{"compound": "BGSe", "space_group": "Pc", "method": "HSE06+D3(BJ)", "calculated widest band gap in the vicinity of the Fermi level [eV]": 2.587, "calculated energy gap between occupied and unoccupied states [eV]": 2.587, "experimental value": "band gap 2.64 eV"}
{"compound": "(110) RuNi surface", "space_group": "P4/mmm", "system": "9.1 Å thin film", "method": "DFT-r2SCAN", "average DOS within approximately ±0.2 eV of the Fermi level [states/eV per atom]": 1.406}